The reaction SiH3Cl(g) → SiH3* + Cl* (dissociative adsorption; SiH3 goes to the Si rest atom and Cl to the Si adatom) at an adatom and the nearest rest atom (bare Si and bare Si) on clean Si(111)-2×2 with adatoms (1.54 nm² cell) was studied in transition-state theory on HSE06-D3(BJ)//r2SCAN+rVV10 (remark: r2SCAN+rVV10 missed its lab check on barriers), where its log10 of the rate of crossing the barrier in s⁻¹ (from the gas at 1 Torr, per free site, 400 °C) equals 4.3, its log10 of the rate of crossing the barrier in s⁻¹ (from the gas at 1 Torr, per free site, 600 °C) equals 3.8, its log10 of the rate of crossing the barrier in s⁻¹ (from the gas at 1 Torr, per free site, 800 °C) equals 3.5, its log10 of the rate of crossing the barrier in s⁻¹ (from the gas at 1 Torr, per free site, 1000 °C) equals 3.4, its log10 of the rate constant of crossing the barrier in s⁻¹ (from the adsorbed state, 400 °C) equals 10.5 and its log10 of the rate constant of crossing the barrier in s⁻¹ (from the adsorbed state, 600 °C) equals 10.7.